First-principles data

HSE06 ΔSCF on r²SCAN+rVV10 geometries run on bare amorphous Al2O3 substrate, surface Al atom (bonded to 4 O, and to C of the adsorbate; 0.9 Å below the adsorbate-free surface's top heavy atom) beside reacted AlMe3 (split into C2H6Al (on Al and O) and CH3 (on Al)), adsorbed at an areal density of 0.90/nm² (remark: its lab check passed, but had no case like this; one small patch, and a learned potential made the glass; its calibration, in a metal, may not carry over; other products may be lower) finished: EB(Al 2p3/2) (adsorbate-free surface E_vac = 0, calibrated to one experimental line) = 79.56 eV